[DFT-r2SCAN] calcite-type CO3Zn: cohesive energy (E_c) = 5.10 eV/atom
[r²SCAN+rVV10] Ba6Al4(B6O13)(B6O14)(BO3)2 (P-1): cohesive energy (E_c) = 6.69 eV/atom